Calculated properties

We ran r²SCAN on GaNa4Np3S8 in R-3m, #166 and found that its sizes of spin moments (with spin-orbit coupling, Np) is 3.34 μB and its net spin moment (with spin-orbit coupling) is 11.00 μB per formula unit.
When Bi2MnCl8 in C2/m is calculated with r2SCAN+U+rVV10, the sizes of spin moments (with spin-orbit coupling, Mn) is 4.48 μB and the net spin moment (with spin-orbit coupling) is 5.00 μB per formula unit.
When Hf6Ti2Zr in P6/mmm, #191 is calculated with r²SCAN, the sizes of spin moments (with spin-orbit coupling, Ti) is 0.87 μB.
When F6LiPuRb2 in Fm-3m, #225 is calculated with r²SCAN, the sizes of spin moments (with spin-orbit coupling, Pu) is 4.19 μB and the net spin moment (with spin-orbit coupling) is 4.85 μB per formula unit.
When Cr5Ir6Ni in Immm, #71 is calculated with r²SCAN, the sizes of spin moments (with spin-orbit coupling, Ni) is 0.35 μB.
We ran r²SCAN on BeN3SrU in P2_1/m, #11 and found that its sizes of spin moments (with spin-orbit coupling, U) is 0.82 μB.
When K3O8P2Yb in C2/m, #12 is calculated with r²SCAN, the sizes of spin moments (with spin-orbit coupling, Yb) is 0.86 μB and the net spin moment (with spin-orbit coupling) is 0.92 μB per formula unit.
When Tl3Ce2USe6 in C2/m is calculated with r2SCAN+rVV10, the sizes of spin moments (with spin-orbit coupling, Ce) is 1.04 μB and the sizes of spin moments (with spin-orbit coupling, U) is 2.45 μB.